Calculated properties

* initially bare Si(111), with adatoms and rest atoms (2×2), then modified (added H: 2.6 per nm²), recoil ejection of SiH from the surface, one run with SiH recoiling as a unit at an initial 8.937 eV along the outward normal, bound to the surface by 3 Si–Si bonds, its Si starting 2.86 Å below the uppermost atom, 1.54 nm² supercell at 0 K: r²SCAN molecular dynamics maximum restoring force on SiH 5.12 eV/Å, increase in SiH height at maximum force F_max 1.14 Å, polar ejection angle θ of SiH at the moment of escape 16 °, translational kinetic energy of SiH parallel to the surface at the moment of escape 0.02 eV, E_kin (rot. + vib.) of the outgoing SiH as it escapes the surface 0.33 eV, slab kinetic energy as SiH clears the surface 0.80 eV